Q: What does r²SCAN + T-matrix and Boltzmann transport give for a lithium dopant on a silicon site in 3C-SiC (q = -1, S = 2/2, without phonon–carrier scattering, n_def = 1×10²⁰ cm⁻³) (remark: this method missed its lab check on dopants that give free carriers; the defect's scattering is probably a little low; leaves out scattering by the defect's spin or reorientation; may not be converged in the phonon mesh; rough, as its electronic state depends on the k-points)?
A: The κph at 300 K for a 20 nm phonon-boundary scattering length is 29.0 W m-1 K-1, the κph at 300 K for a 100 nm phonon-boundary scattering length is 62.6 W m-1 K-1 and the κph at 300 K for a 1000 nm phonon-boundary scattering length is 113 W m-1 K-1.

Q: What does PBEsol (partly with r²SCAN force constants) + T-matrix and Boltzmann transport give for a phosphorus interstitial in beta-Si3N4 [P6_3/m] (defect charge +2, spin moment 1 μB, n_def = 1×10²⁰ cm⁻³, scattering by free carriers excluded, direction-averaged) (remark: the same calculation in r2SCAN missed its lab check on dopants that give free carriers; the defect's scattering is probably a little low; leaves out scattering by the defect's spin or reorientation; this method makes the pure crystal's conductivity far too high)?
A: The κph at 300 K for a 20 nm phonon-boundary scattering length is 17.7 W m-1 K-1, the κph at 300 K for a 100 nm phonon-boundary scattering length is 35.1 W m-1 K-1 and the κph at 300 K for a 1000 nm phonon-boundary scattering length is 59.5 W m-1 K-1.

Q: What does PBEsol (partly with r²SCAN force constants) + T-matrix and Boltzmann transport give for iridium on a lattice site in Ge (zero net charge, N↑ − N↓ = 1) (remark: the same calculation in r2SCAN missed its lab check; leaves out scattering by the defect's spin or reorientation; from a small supercell, whose images affect the defect strongly; the host's gap nearly or wholly closes in this functional; sensitive to a small gap between the defect's levels)?
A: The lattice heat conductivity for 1 × 10¹⁷ defects per cubic centimetre at 300 K is 49.8 W m-1 K-1, the lattice thermal conductivity at 300 K for a defect concentration of 1 × 10¹⁸ cm⁻³ is 48.7 W m-1 K-1, the lattice heat conductivity for 1 × 10¹⁹ defects per cubic centimeter at 300 K is 42.2 W m-1 K-1, the κph (T = 300 K, N_def = 1 × 10²⁰ cm⁻³) is 25.8 W m-1 K-1 and the 300 K lattice thermal conductivity at a defect density of 1E21 cm-3 is 10.1 W m-1 K-1.

Q: What does HSE06 (partly with r²SCAN force constants) + T-matrix and Boltzmann transport give for a lead dopant on an indium site in c-In2O3 (1 × 10²⁰ cm⁻³ defects in the +1 charge state on C2 indium sites, excluding phonon scattering by free carriers) (remark: the same calculation in r2SCAN missed its lab check on dopants that give free carriers)?
A: The phonon thermal conductivity at 300 K with the defect's mass mismatch but unchanged force constants is 11.8 W m-1 K-1.

Task: estimate the PBEsol (partly with r²SCAN force constants) + T-matrix and Boltzmann transport result for Au on Hf's site in monoclinic HfO2 [P21/c] (charge -3, Au relaxed off the site, like an interstitial beside a vacancy, no free-carrier scattering, 1e20 defects/cm³, averaged over directions) (remark: the same calculation in r2SCAN missed its lab check on dopants that give free carriers; the defect's scattering is probably a little low; the host's anharmonic force constants fit less well than usual).
Answer: lattice thermal conductivity at 300 K with defect scattering from force-constant changes only 8.01 W m-1 K-1

Q: What does PBEsol (partly with r²SCAN force constants) + T-matrix and Boltzmann transport give for a nitrogen dopant on an oxygen site in corundum-type Ga2O3 (q = +5, N relaxed into a vacancy–N_i-like complex, phonon–electron scattering omitted, n_def = 1 × 10^20 cm^-3, directional avg.) (remark: the same calculation in r2SCAN missed its lab check on dopants that give free carriers; the defect's scattering is probably a little low)?
A: The lattice thermal conductivity at 300 K with defect scattering from force-constant changes only is 9.70 W m-1 K-1.

Task: estimate the PBEsol (partly with r²SCAN force constants) + T-matrix and Boltzmann transport result for Co on Si's site in zinc-blende GeSi [F-43m] (ordered model, neutral, 1 unpaired electron, 1e20 defects/cm³) (remark: the same calculation in r2SCAN missed its lab check; leaves out scattering by the defect's spin or reorientation; rough, as its electronic state depends on the k-points; the real, disordered material conducts heat much less well).
Answer: κph at 300 K for a 20 nm phonon-boundary scattering length 6.56 W m-1 K-1, κph at 300 K for a 100 nm phonon-boundary scattering length 12.1 W m-1 K-1 and κph at 300 K for a 1000 nm phonon-boundary scattering length 18.5 W m-1 K-1

Q: What does PBEsol (partly with r²SCAN force constants) + T-matrix and Boltzmann transport give for an arsenic interstitial in AlN (neutral defect, S = 1/2, concentration 1 × 10²⁰ cm⁻³, directionally averaged) (remark: the same calculation in r2SCAN missed its lab check; leaves out scattering by the defect's spin or reorientation)?
A: The κph at 300 K for a 20 nm phonon-boundary scattering length is 23.2 W m-1 K-1, the κph at 300 K for a 100 nm phonon-boundary scattering length is 40.8 W m-1 K-1 and the κph at 300 K for a 1000 nm phonon-boundary scattering length is 58.0 W m-1 K-1.

Task: estimate the HSE06 (partly with r²SCAN force constants) + T-matrix and Boltzmann transport result for a tungsten dopant on a boron site in zincblende BP [F-43m] (zero net charge, N↑ − N↓ = 1) (remark: the same calculation in r2SCAN missed its lab check; leaves out scattering by the defect's spin or reorientation; rough, as it's largely extrapolated to long waves; rough, as its electronic state depends on the k-points; the force constants are rough).
Answer: 300 K lattice thermal conductivity at a defect density of 1E21 cm-3 28.1 W m-1 K-1

Q: What does r²SCAN + T-matrix and Boltzmann transport give for interstitial Cu in zinc-blende GaSb [F-43m] (charge +1, no free-carrier scattering) (remark: this method missed its lab check on dopants that give free carriers; the defect's scattering is probably a little low)?
A: The lattice heat conductivity for 1 × 10¹⁷ defects per cubic centimetre at 300 K is 36.2 W m-1 K-1, the lattice thermal conductivity at 300 K for a defect concentration of 1 × 10¹⁸ cm⁻³ is 36.0 W m-1 K-1, the lattice heat conductivity for 1 × 10¹⁹ defects per cubic centimeter at 300 K is 33.8 W m-1 K-1, the κph (T = 300 K, N_def = 1 × 10²⁰ cm⁻³) is 23.5 W m-1 K-1 and the 300 K lattice thermal conductivity at a defect density of 1E21 cm-3 is 10.1 W m-1 K-1.

Q: What does r²SCAN + T-matrix and Boltzmann transport give for Nb on Ga's site in wurtzite GaN [P63mc] (charge +1, 1 unpaired electron, no free-carrier scattering, 1e20 defects/cm³, averaged over directions) (remark: this method missed its lab check on dopants that give free carriers; the defect's scattering is probably a little low; leaves out scattering by the defect's spin or reorientation)?
A: The κph at 300 K for a 20 nm phonon-boundary scattering length is 17.1 W m-1 K-1, the κph at 300 K for a 100 nm phonon-boundary scattering length is 38.0 W m-1 K-1 and the κph at 300 K for a 1000 nm phonon-boundary scattering length is 66.0 W m-1 K-1.

Task: estimate the PBEsol (partly with r²SCAN force constants) + T-matrix and Boltzmann transport result for a manganese dopant on a tin site in cassiterite (SnO2) (1×10^20 uncharged defects per cm³, each with 3 unpaired electrons, mean over directions) (remark: the same calculation in r2SCAN missed its lab check; leaves out scattering by the defect's spin or reorientation).
Answer: κph at 300 K for a 20 nm phonon-boundary scattering length 9.78 W m-1 K-1, κph at 300 K for a 100 nm phonon-boundary scattering length 17.7 W m-1 K-1 and κph at 300 K for a 1000 nm phonon-boundary scattering length 27.0 W m-1 K-1

Task: estimate the HSE06 (partly with r²SCAN force constants) + T-matrix and Boltzmann transport result for a nickel interstitial in ZnO (charge state +2, 2 unpaired electrons, free-carrier scattering neglected, defect concentration 1 × 10²⁰ cm⁻³, directionally averaged) (remark: the same calculation in r2SCAN missed its lab check on dopants that give free carriers; the defect's scattering is probably a little low; leaves out scattering by the defect's spin or reorientation).
Answer: LTC at 300 K with the defect modelled as massless and altering only the interatomic force constants 34.3 W m-1 K-1

Task: estimate the PBEsol (partly with r²SCAN force constants) + T-matrix and Boltzmann transport result for a manganese interstitial in sapphire (Al2O3) (charge state +3, 2 unpaired electrons, free-carrier scattering neglected, defect concentration 1 × 10²⁰ cm⁻³, directionally averaged) (remark: the same calculation in r2SCAN missed its lab check on dopants that give free carriers; the defect's scattering is probably a little low; leaves out scattering by the defect's spin or reorientation).
Answer: κph at 300 K for a 20 nm phonon-boundary scattering length 9.61 W m-1 K-1, κph at 300 K for a 100 nm phonon-boundary scattering length 14.9 W m-1 K-1 and κph at 300 K for a 1000 nm phonon-boundary scattering length 22.0 W m-1 K-1

Q: What does r²SCAN + T-matrix and Boltzmann transport give for a boron dopant on an oxygen site in GaInZnO4 [R3m] (ordered cell, (3 Ga, 1 Zn) environment of the O site, charge +3, B off-site relaxation like a vacancy–interstitial pair, without free-carrier scattering, defect density 1e20 cm⁻³, directional average) (remark: this method missed its lab check on dopants that give free carriers; the real, disordered material conducts heat much less well; its structure depends on the supercell's size)?
A: The phonon thermal conductivity at 300 K with the defect's mass mismatch but unchanged force constants is 24.0 W m-1 K-1.

Task: estimate the r²SCAN + T-matrix and Boltzmann transport result for iodine on a lattice site in Si (net charge +2, 1 unpaired e⁻, 1E20 defects/cc, free-carrier scattering omitted) (remark: this method missed its lab check on dopants that give free carriers; leaves out scattering by the defect's spin or reorientation).
Answer: phonon thermal conductivity at 300 K with the defect's mass mismatch but unchanged force constants 73.5 W m-1 K-1 and lattice thermal conductivity at 300 K with defect scattering from force-constant changes only 71.3 W m-1 K-1